Calculated properties

r2SCAN+rVV10 predicts that ilmenite TbScO3 (fully optimized at 0 GPa, R-3 space group) (remark: not checked against measurements; the ilmenite-type cell's phonons weren't tested) has a mean terbium–ligand distance of 2.279 Å, an effective CN of Tb atoms of 5.8, a mean scandium–ligand distance of 2.126 Å and an effective CN of Sc atoms of 5.9.